First-principles data

Hf2Ge2SeS (P4mm)
functional: r2SCAN+SOC
E_f: -1.10 eV/atom

Zn2SiGeSb4 (I-4, no. 82)
functional: LAK
remark: doubtful: it includes the strain energy of another functional's geometry
E_f: -0.06 eV/atom

KNaCa2Cl2Br4 (Amm2, no. 38)
functional: hybrid DFT (HSE06)
E_f: -2.19 eV/atom

InBi3Sb4O12 (P1, no. 1)
functional: DFT (r2SCAN)
E_f: -1.38 eV/atom

Pt2AuZn3 (P4/mmm, no. 123)
functional: DFT (PBEsol)
E_f: -0.45 eV/atom

Li2Ca4PNSe2 (I4/mmm)
functional: DFT (r2SCAN)
E_f: -1.37 eV/atom

Cs3Ag3Sb2 (R-3m, no. 166)
functional: r2SCAN+SOC
E_f: -0.44 eV/atom

Ni2As (Fm-3m, no. 225)
functional: hybrid DFT (HSE06)
E_f: -0.21 eV/atom